Crystal  Space group  Functional  Result
Hg3Zn3S5Se  P3m1  PET-OMAD-S (machine-learned potential)  polycrystalline shear modulus in the Voigt-Reuss-Hill approximation 21.67 GPa; Hill-averaged Young's modulus 58.38 GPa; second-order elastic constant C11 89.27 GPa; second-order elastic constant C12 50.17 GPa; second-order elastic constant C13 44.44 GPa; second-order elastic constant C33 117.2 GPa
Ba2Mg4P2SbAs  I4mm  SevenNet-l3i5 (machine-learned potential)  polycrystalline shear modulus in the Voigt-Reuss-Hill approximation 11.87 GPa; Hill-averaged Young's modulus 32.07 GPa; second-order elastic constant C11 66.48 GPa; second-order elastic constant C12 22.11 GPa; second-order elastic constant C13 22.56 GPa; second-order elastic constant C33 55.59 GPa
Sr2N2H  C2/c  PET-OMat-S (machine-learned potential)  polycrystalline shear modulus in the Voigt-Reuss-Hill approximation 21.78 GPa; Hill-averaged Young's modulus 55.74 GPa; polycrystalline Poisson's ratio ν (Hill average) 0.280; longitudinal sound velocity vl (polycrystalline) 4.380 km s⁻¹; polycrystalline transverse sound velocity 2.423 km s⁻¹; Debye characteristic temperature from elastic data 305.1 K
NbW2CN2  Amm2  PET-OMAD-S (machine-learned potential)  polycrystalline shear modulus in the Voigt-Reuss-Hill approximation 183.7 GPa; Hill-averaged Young's modulus 467.5 GPa; polycrystalline Poisson's ratio ν (Hill average) 0.272; longitudinal sound velocity vl (polycrystalline) 6.636 km s⁻¹; polycrystalline transverse sound velocity 3.712 km s⁻¹; Debye characteristic temperature from elastic data 563.8 K
DyCoSi  P4/nmm  PET-OMat-S (machine-learned potential)  polycrystalline shear modulus in the Voigt-Reuss-Hill approximation 56.57 GPa; Hill-averaged Young's modulus 140.4 GPa; second-order elastic constant C11 179.9 GPa; second-order elastic constant C12 48.07 GPa; second-order elastic constant C13 66.08 GPa; second-order elastic constant C33 108.3 GPa
CsKPdICl3  Pm  HISS  polycrystalline shear modulus in the Voigt-Reuss-Hill approximation 5.77 GPa; Hill-averaged Young's modulus 14.69 GPa; Γ-point frequency of the computational cell's topmost phonon branch 328.5 cm-1; energy of mixing ΔE_mix (reference states: CsKPdCl4 and CsKPdI4, both in space group Pmmm) 5.647 meV per atom; polycrystalline Poisson's ratio ν (Hill average) 0.273; longitudinal sound velocity vl (polycrystalline) 2.351 km s⁻¹
Sr2Sb5As  Cm  DFT-PBEsol  polycrystalline shear modulus in the Voigt-Reuss-Hill approximation 16.07 GPa; Hill-averaged Young's modulus 42.02 GPa; Γ-point frequency of the computational cell's topmost phonon branch 194.0 cm-1; energy of mixing ΔE_mix (reference states: SrSb3 and SrAs3, both in space group C2/m) 10.65 meV per atom; polycrystalline Poisson's ratio ν (Hill average) 0.307; longitudinal sound velocity vl (polycrystalline) 3.175 km s⁻¹
NaSbTi2O6  C2/m  MACE-MPA-0 (machine-learned potential)  polycrystalline shear modulus in the Voigt-Reuss-Hill approximation 33.38 GPa; Hill-averaged Young's modulus 86.43 GPa; polycrystalline Poisson's ratio ν (Hill average) 0.294; longitudinal sound velocity vl (polycrystalline) 5.631 km s⁻¹; polycrystalline transverse sound velocity 3.039 km s⁻¹; Debye characteristic temperature from elastic data 405.4 K
SrPb3Se4  Cmmm  PET-OMat-S (machine-learned potential)  polycrystalline shear modulus in the Voigt-Reuss-Hill approximation 24.30 GPa; Hill-averaged Young's modulus 61.79 GPa; polycrystalline Poisson's ratio ν (Hill average) 0.272; longitudinal sound velocity vl (polycrystalline) 3.328 km s⁻¹; polycrystalline transverse sound velocity 1.864 km s⁻¹; Debye characteristic temperature from elastic data 197.8 K
Ag3AlGa2Se6  P31m  DFT-PBEsol  polycrystalline shear modulus in the Voigt-Reuss-Hill approximation 18.68 GPa; Hill-averaged Young's modulus 51.43 GPa; Γ-point frequency of the computational cell's topmost phonon branch 295.6 cm-1; polycrystalline Poisson's ratio ν (Hill average) 0.377; longitudinal sound velocity vl (polycrystalline) 3.873 km s⁻¹; polycrystalline transverse sound velocity 1.722 km s⁻¹
Co4Ni2Pt3  C2/m  EAM (force field)  polycrystalline shear modulus in the Voigt-Reuss-Hill approximation 57.50 GPa; Hill-averaged Young's modulus 156.6 GPa; Γ-point frequency of the computational cell's topmost phonon branch 277.6 cm-1; energy of mixing ΔE_mix (reference states: Ni2Pt and Co2Pt, both in space group P-3m1) 1.206 meV per atom; polycrystalline Poisson's ratio ν (Hill average) 0.362; longitudinal sound velocity vl (polycrystalline) 4.335 km s⁻¹
YPt2Cu3  Imm2  MACE-MPA-0 (machine-learned potential)  polycrystalline shear modulus in the Voigt-Reuss-Hill approximation 48.91 GPa; Hill-averaged Young's modulus 130.1 GPa; polycrystalline Poisson's ratio ν (Hill average) 0.330; longitudinal sound velocity vl (polycrystalline) 4.109 km s⁻¹; polycrystalline transverse sound velocity 2.071 km s⁻¹; Debye characteristic temperature from elastic data 272.9 K
In3B2As5  I-4m2  PET-MAD-S 1.6 (machine-learned potential)  polycrystalline shear modulus in the Voigt-Reuss-Hill approximation 40.35 GPa; Hill-averaged Young's modulus 103.0 GPa; second-order elastic constant C11 127.4 GPa; second-order elastic constant C12 40.37 GPa; second-order elastic constant C13 54.29 GPa; second-order elastic constant C33 141.2 GPa
CsBrF2  R-3m  PET-MAD-S 1.6 (machine-learned potential)  polycrystalline shear modulus in the Voigt-Reuss-Hill approximation 9.36 GPa; Hill-averaged Young's modulus 24.06 GPa; second-order elastic constant C11 24.43 GPa; second-order elastic constant C12 11.20 GPa; second-order elastic constant C13 12.28 GPa; second-order elastic constant C33 59.84 GPa
Ga4PAsSb2  Amm2  PET-OMAD-S (machine-learned potential)  polycrystalline shear modulus in the Voigt-Reuss-Hill approximation 34.00 GPa; Hill-averaged Young's modulus 85.54 GPa; polycrystalline Poisson's ratio ν (Hill average) 0.258; hardness (Vickers, empirical estimate) 5.134 GPa; longitudinal sound velocity vl (polycrystalline) 4.447 km s⁻¹; polycrystalline transverse sound velocity 2.540 km s⁻¹
HfMoSn2S8  C2/m  PET-OMat-S (machine-learned potential)  polycrystalline shear modulus in the Voigt-Reuss-Hill approximation 22.55 GPa; Hill-averaged Young's modulus 55.03 GPa; polycrystalline Poisson's ratio ν (Hill average) 0.220; longitudinal sound velocity vl (polycrystalline) 3.746 km s⁻¹; polycrystalline transverse sound velocity 2.244 km s⁻¹; Debye characteristic temperature from elastic data 257.2 K
V3IrPt2  C2/m  PET-OMat-S (machine-learned potential)  polycrystalline shear modulus in the Voigt-Reuss-Hill approximation 126.1 GPa; Hill-averaged Young's modulus 322.2 GPa; polycrystalline Poisson's ratio ν (Hill average) 0.278; longitudinal sound velocity vl (polycrystalline) 5.334 km s⁻¹; polycrystalline transverse sound velocity 2.960 km s⁻¹; Debye characteristic temperature from elastic data 406.0 K
ZnAlCl4  P-1  HSE06+D3(BJ)  polycrystalline shear modulus in the Voigt-Reuss-Hill approximation 7.28 GPa; Hill-averaged Young's modulus 17.46 GPa; Γ-point frequency of the computational cell's topmost phonon branch 553.6 cm-1; polycrystalline Poisson's ratio ν (Hill average) 0.199
HfZrCN  P4/mmm  PET-OMAD-S (machine-learned potential)  polycrystalline shear modulus in the Voigt-Reuss-Hill approximation 160.9 GPa; Hill-averaged Young's modulus 393.7 GPa; second-order elastic constant C11 443.9 GPa; second-order elastic constant C12 174.3 GPa; second-order elastic constant C13 90.96 GPa; second-order elastic constant C33 530.9 GPa
CdHg2SSe2  Cmc21  Stillinger-Weber (force field)  polycrystalline shear modulus in the Voigt-Reuss-Hill approximation 24.61 GPa; Hill-averaged Young's modulus 64.40 GPa; polycrystalline Poisson's ratio ν (Hill average) 0.308; longitudinal sound velocity vl (polycrystalline) 3.507 km s⁻¹; polycrystalline transverse sound velocity 1.846 km s⁻¹; Debye characteristic temperature from elastic data 204.9 K
AgAsO3  C2/m  PET-OMAD-S (machine-learned potential)  polycrystalline shear modulus in the Voigt-Reuss-Hill approximation 23.59 GPa; Hill-averaged Young's modulus 66.35 GPa; polycrystalline Poisson's ratio ν (Hill average) 0.406; longitudinal sound velocity vl (polycrystalline) 4.910 km s⁻¹; polycrystalline transverse sound velocity 1.949 km s⁻¹; Debye characteristic temperature from elastic data 284.5 K
LaPdIn2Si  Imm2  PET-OMat-S (machine-learned potential)  polycrystalline shear modulus in the Voigt-Reuss-Hill approximation 31.17 GPa; Hill-averaged Young's modulus 81.81 GPa; polycrystalline Poisson's ratio ν (Hill average) 0.312; longitudinal sound velocity vl (polycrystalline) 3.927 km s⁻¹; polycrystalline transverse sound velocity 2.052 km s⁻¹; Debye characteristic temperature from elastic data 241.9 K
BaRuIrGe2  I-4m2  SevenNet-0 (machine-learned potential)  polycrystalline shear modulus in the Voigt-Reuss-Hill approximation 24.37 GPa; Hill-averaged Young's modulus 64.36 GPa; second-order elastic constant C11 111.0 GPa; second-order elastic constant C12 58.46 GPa; second-order elastic constant C13 44.30 GPa; second-order elastic constant C33 59.69 GPa
Bi4O4TeS  Cmmm  MACE-MPA-0 (machine-learned potential)  polycrystalline shear modulus in the Voigt-Reuss-Hill approximation 20.63 GPa; Hill-averaged Young's modulus 57.38 GPa; Γ-point frequency of the computational cell's topmost phonon branch 463.5 cm-1; polycrystalline Poisson's ratio ν (Hill average) 0.391; longitudinal sound velocity vl (polycrystalline) 3.546 km s⁻¹; polycrystalline transverse sound velocity 1.501 km s⁻¹
NaCuS  P4/nmm  PET-OMAD-S (machine-learned potential)  polycrystalline shear modulus in the Voigt-Reuss-Hill approximation 27.23 GPa; Hill-averaged Young's modulus 69.10 GPa; second-order elastic constant C11 102.6 GPa; second-order elastic constant C12 20.31 GPa; second-order elastic constant C13 32.00 GPa; second-order elastic constant C33 75.53 GPa
CdHgZn2TeSe3  Cm  PET-OMat-S (machine-learned potential)  polycrystalline shear modulus in the Voigt-Reuss-Hill approximation 18.39 GPa; Hill-averaged Young's modulus 48.62 GPa; Γ-point frequency of the computational cell's topmost phonon branch 196.3 cm-1; energy of mixing ΔE_mix (reference states: CdHgZn2Te4 and CdHgZn2Se4, both in space group Cm) 0.493 meV per atom; polycrystalline Poisson's ratio ν (Hill average) 0.322; longitudinal sound velocity vl (polycrystalline) 3.438 km s⁻¹
ZnCd2HgS3Se  Pm  MACE-MPA-0 (machine-learned potential)  polycrystalline shear modulus in the Voigt-Reuss-Hill approximation 16.91 GPa; Hill-averaged Young's modulus 45.57 GPa; Γ-point frequency of the computational cell's topmost phonon branch 276.2 cm-1; energy of mixing ΔE_mix (reference states: Cd3HgS3Se and Zn3HgS3Se, both in space group Amm2) 15.17 meV per atom; polycrystalline Poisson's ratio ν (Hill average) 0.347; longitudinal sound velocity vl (polycrystalline) 3.669 km s⁻¹
Ba2SrLa3N3O3  Cm  MACE-MPA-0+D3(BJ) (machine-learned potential)  polycrystalline shear modulus in the Voigt-Reuss-Hill approximation 47.88 GPa; Hill-averaged Young's modulus 122.8 GPa; Γ-point frequency of the computational cell's topmost phonon branch 430.3 cm-1; energy of mixing ΔE_mix (reference states: BaLaNO and SrLaNO, both in space group R3m) 3.782 meV per atom; polycrystalline Poisson's ratio ν (Hill average) 0.282; longitudinal sound velocity vl (polycrystalline) 4.990 km s⁻¹
La2CoGa  R3m  PET-OMat-S (machine-learned potential)  polycrystalline shear modulus in the Voigt-Reuss-Hill approximation 7.44 GPa; Hill-averaged Young's modulus 20.37 GPa; second-order elastic constant C11 66.29 GPa; second-order elastic constant C12 57.96 GPa; second-order elastic constant C13 18.95 GPa; second-order elastic constant C33 14.80 GPa
Zr5CN4  P-6m2  MACE-MPA-0 (machine-learned potential)  polycrystalline shear modulus in the Voigt-Reuss-Hill approximation 82.51 GPa; Hill-averaged Young's modulus 221.6 GPa; second-order elastic constant C11 421.4 GPa; second-order elastic constant C12 160.5 GPa; second-order elastic constant C13 104.3 GPa; second-order elastic constant C33 539.9 GPa
BaSrZr2O6  R3  DFT-PBEsol  polycrystalline shear modulus in the Voigt-Reuss-Hill approximation 46.81 GPa; Hill-averaged Young's modulus 123.7 GPa; Γ-point frequency of the computational cell's topmost phonon branch 652.2 cm-1; energy of mixing ΔE_mix (reference states: SrZrO3 and BaZrO3, both in space group R-3) 0.543 meV per atom; polycrystalline Poisson's ratio ν (Hill average) 0.321; longitudinal sound velocity vl (polycrystalline) 5.704 km s⁻¹
La3Y3Zn3AlGa2  Imm2  MACE-MPA-0 (machine-learned potential)  polycrystalline shear modulus in the Voigt-Reuss-Hill approximation 27.21 GPa; Hill-averaged Young's modulus 69.86 GPa; Γ-point frequency of the computational cell's topmost phonon branch 194.7 cm-1; energy of mixing ΔE_mix (reference states: LaYZnAl and LaYZnGa, both in space group F-43m) -1.121 meV per atom; polycrystalline Poisson's ratio ν (Hill average) 0.284; longitudinal sound velocity vl (polycrystalline) 3.942 km s⁻¹